## calcium bromide chloride [P2/m], +2.4% biaxial strain in the (001) plane
GGA-PBEsol results
hole mass (harmonic mean over directions): 1.256 m_e
energy relative to the unstrained cell: 2.018 meV/atom
mean in-plane stress, positive in tension: 0.645 GPa

## NbTaO5 [P21/m], at 8 GPa
GGA-PBEsol results
hole mass (harmonic mean over directions): 2.029 m_e

## magnesium germanium nitride [I-42d]
DFT-LDA results
hole mass (harmonic mean over directions): 0.557 m_e
energy relative to the Pna21 structure: 23.21 meV/atom

## ZnHg2Te3 [C2]
RPBE+D3 results
hole mass (harmonic mean over directions): 0.519 m_e

## In2Sc5N7 [C2/m], -2.25% biaxial strain in the (001) plane
r2SCAN meta-GGA results
remark: doubtful
hole mass (harmonic mean over directions): 0.515 m_e
energy relative to the unstrained cell: 18.33 meV/atom

## In2Ga5P7 [R3m]
GGA-PBEsol results
hole mass (harmonic mean over directions): 0.235 m_e

## ordered RbAuI2.5Cl0.5 [Cm], -3% biaxial strain in the (100) plane, other dimensions held
GGA-PBEsol results
remark: doubtful: the gap is so narrow that the bands may be inverted
hole mass (harmonic mean over directions): 0.196 m_e

## SnC3O8 [C2]
r2SCAN meta-GGA results
remark: doubtful
hole mass (harmonic mean over directions): 3.879 m_e

## Na3LiS4 [P-3m1], +1.2% biaxial strain in the (0001) plane
GGA-PBE results
remark: doubtful
hole mass (harmonic mean over directions): 1.270 m_e

## w-boron nitride [P63mc]
GGA-PBE results
hole mass (harmonic mean over directions): 0.694 m_e

## MgZnO2 [P3m1], +1.6% biaxial strain in the (0001) plane
r2SCAN+rVV10 results
hole mass (harmonic mean over directions): 1.030 m_e
energy relative to the unstrained cell: 3.571 meV/atom
mean in-plane stress, positive in tension: 2.941 GPa

## MgGe2ZrO5 [P3m1], +1.5% biaxial strain in the (0001) plane, other dimensions held
r2SCAN+rVV10 results
hole mass (harmonic mean over directions): 4.032 m_e
energy relative to the unstrained cell: 6.016 meV/atom
mean in-plane stress, positive in tension: 4.114 GPa

## InScLa2O6 [P21/c], -2.4% biaxial strain in the (001) plane
GGA-PBEsol results
hole mass (harmonic mean over directions): 1.131 m_e
energy relative to the unstrained cell: 13.59 meV/atom
mean in-plane stress, positive in tension: -6.769 GPa

## wurtzite copper(I) chloride [P63mc], -0.8% uniaxial strain along [1-100]
RPBE results
hole mass (harmonic mean over directions): 1.094 m_e
energy relative to the unstrained cell: 0.174 meV/atom
uniaxial stress, positive in tension: -0.232 GPa
measured: unstrained CuCl (F-43m): hole mass = 2.01 m_e (from emission band temperature shift, exciton-electron collision emission)

## Tl3AsSe2S [Cm], +0.8% uniaxial strain along [001]
GGA-PBEsol results
hole mass (harmonic mean over directions): 0.447 m_e

## ordered InAs0.25P0.75 [Cc]
GGA-PBE results
remark: doubtful: the gap is so narrow that the bands may be inverted
hole mass (harmonic mean over directions): 0.063 m_e

## SrSnO3 [P63mc]
PBEsol+D3(BJ) results
hole mass (harmonic mean over directions): 1.977 m_e

## ordered W0.5Mo0.5S2 [P-6m2], +2% uniaxial strain along [11-20]
DFT-LDA results
hole mass (harmonic mean over directions): 0.636 m_e

## WSnO5 [I4mm]
r2SCAN+rVV10 results
remark: doubtful
hole mass (harmonic mean over directions): 1.496 m_e

## Ta3VO10 [Pm]
GGA-PBE results
hole mass (harmonic mean over directions): 2.195 m_e

## yttrium niobate [P-4m2], at 16 GPa
GGA-PBEsol results
hole mass (harmonic mean over directions): 1.287 m_e

## HfHg2Se4 [I-4]
DFT-LDA results
hole mass (harmonic mean over directions): 0.869 m_e

## thallium arsenic selenide [R3m], +2% biaxial strain in the (10-10) plane, other dimensions held
GGA-PBE results
remark: doubtful
hole mass (harmonic mean over directions): 1.015 m_e

## ordered Cd0.75Mg0.25Se0.75Te0.25 [P3m1], +1.5% uniaxial strain along [11-20]
GLLB-SC results
hole mass (harmonic mean over directions): 0.460 m_e

## TiSnSrBaO6 [Pmmm]
GGA-PBEsol results
hole mass (harmonic mean over directions): 1.066 m_e

## PbSb2Te4, sheet
r2SCAN meta-GGA results
hole mass (harmonic mean over directions): 0.256 m_e

## ordered ZnS0.75Te0.25 [Cm], -1% biaxial strain in the (001) plane
r2SCAN meta-GGA results
remark: doubtful
hole mass (harmonic mean over directions): 0.374 m_e

## Ga2AlN3 [Imm2], -1% uniaxial strain along [010]
r2SCAN+rVV10+SOC results
hole mass (harmonic mean over directions): 0.527 m_e
energy relative to the unstrained cell: 1.080 meV/atom
uniaxial stress, positive in tension: -3.165 GPa

## PbGeSSe [Pmn21], +1.5% shear strain between [001] and [100]
GGA-PBEsol results
remark: doubtful
hole mass (harmonic mean over directions): 0.483 m_e

## HfSnO4 [Pmc21]
GLLB-SC results
remark: doubtful
hole mass (harmonic mean over directions): 1.888 m_e

## Zn6CdO7 [Imm2], +1.6% biaxial strain in the (010) plane
DFT-LDA results
remark: doubtful: the gap is so narrow that the bands may be inverted
hole mass (harmonic mean over directions): 0.190 m_e

## ordered Cd0.5Zn0.5S [P-4m2], -1% uniaxial strain along [110]
DFT-LDA results
hole mass (harmonic mean over directions): 0.301 m_e
energy relative to the unstrained cell: 0.303 meV/atom
uniaxial stress, positive in tension: -0.404 GPa